Calculated properties

Task: estimate the M08-HX result for Ga4PAs2Sb (R3m) (on the lattice of In4PAs2Sb).
Answer: calculated lowest direct bandgap 1.391 eV

Task: estimate the revPBE0 result for Ag2Ga2S3Te (C2) (+0.75% biaxial strain in the (010) plane).
Answer: cell volume per atom 24.5 Å³ per atom

Task: estimate the DD-PBE0 result for theta-Al2O3 (C2/m).
Answer: calculated band gap 7.99 eV
In the lab, it shows a band gap of 7.4 eV (θ).

Task: estimate the DFT-HSE06 result for Ga3AlP2As2 (Fmm2, orthorhombic) (+5.4% shear strain between [010] and [001]).
Answer: calculated band gap 1.59 eV